{"compound": "Ti2Nb5Mo(100) surface", "space_group": "I4/mmm, tetragonal", "system": "6.8 Å slab", "method": "SOGGA", "density of states within about 0.2 eV of the Fermi energy [states/eV per atom]": 1.363}
{"compound": "Sr2CoCuP2", "space_group": "P-6m2, hexagonal", "method": "HSE12s", "remark": "doubtful: the run may have ended in a false, metastable or unconverged electronic or spin state", "density of states within about 0.2 eV of the Fermi energy [states/eV per atom]": 0.111, "near-EF spin polarization [%]": -47.74, "maximum local spin moment [μB]": 2.080}
{"compound": "Ca2BiF(110) surface", "space_group": "P21/c, monoclinic", "system": "10.6 Å slab", "method": "r2SCAN+D3(BJ)-ATM", "surface formation energy [J m⁻²]": 0.77}
{"compound": "La2Ir4GaSi3", "space_group": "C222, orthorhombic", "system": "Gd_La defect, sublattice concentration 1/6", "method": "PBEsol", "density of states within about 0.4 eV of the Fermi energy [states/eV per atom]": 0.550, "near-EF spin polarization [%]": -1.30, "cell spin magnetic moment [μB]": 7.067, "maximum local spin moment [μB]": 6.996}
{"compound": "In2Al2As3Sb", "space_group": "P3m1, trigonal", "system": "Bi_Sb defect, sublattice concentration 1/4", "method": "AM05", "remark": "doubtful: it includes the strain energy of another functional's geometry", "substitution energy [eV]": 0.51}
{"compound": "wurtz-stannite Ag2CdSiS4", "system": "substitutional vanadium on the Cd site, sublattice concentration 1/4", "method": "HSE06", "substitution energy [eV]": -0.70}
{"compound": "CoNi2Zn(10-10) surface", "space_group": "R-3m, rhombohedral", "system": "5.8 Å slab", "method": "HSE06", "remark": "doubtful: it includes the strain energy of another functional's geometry", "surface formation energy [J m⁻²]": 1.24}
{"compound": "CoPd3Zr2Si4", "space_group": "C222, orthorhombic", "method": "PBEsol", "ΔHf [eV atom⁻¹]": -0.85}
{"compound": "Li2MgCoN2", "space_group": "R3m, rhombohedral", "method": "PBEsol", "remark": "not the ground state; doubtful: it relaxed to a cell whose proportions differ from the given one's by over 8%", "magnetic moment per atom [μB per atom]": 0.36}
{"compound": "nickel trialuminide (NiAl3)", "space_group": "Pnma, orthorhombic", "system": "Pb_Al defect (3-fold site), sublattice concentration 1/24", "method": "HSE06", "density of states within about 0.4 eV of the Fermi energy [states/eV per atom]": 0.235}
{"compound": "B2 PdCu", "space_group": "Pm-3m, cubic", "method": "r2SCAN", "density of states within about 0.4 eV of the Fermi energy [states/eV per atom]": 1.015}
{"compound": "PtPd3Al3Si", "space_group": "R3", "method": "r2SCAN", "cell parameter a [Å]": 6.923, "lattice parameter c [Å]": 8.251}
{"compound": "TiNiSi-type LaPdSn(001) surface", "system": "7.9 Å slab", "method": "optB88-vdW", "remark": "doubtful: it includes the strain energy of another functional's geometry", "surface formation energy [J m⁻²]": 1.33}
{"compound": "RhPt4Pd7", "space_group": "P-3m1, trigonal", "system": "Au_Pt defect (site 2 of 2), Au doping level: 25%", "method": "PBEsol", "density of states within about 0.4 eV of the Fermi energy [states/eV per atom]": 1.536}
{"compound": "Co10Ni5Pt", "space_group": "Immm, orthorhombic", "method": "MACE-MPA-0 (machine-learned potential)", "bulk modulus B [GPa]": 221}
{"compound": "Au7Ag5", "space_group": "C2/m", "system": "neutral Ag vacancy (next to 4 Ag and 8 Au), 36-atom cell, Au-rich", "method": "r2SCAN+SOC", "remark": "doubtful: it includes the strain energy of another functional's geometry", "formation enthalpy [eV]": 0.66}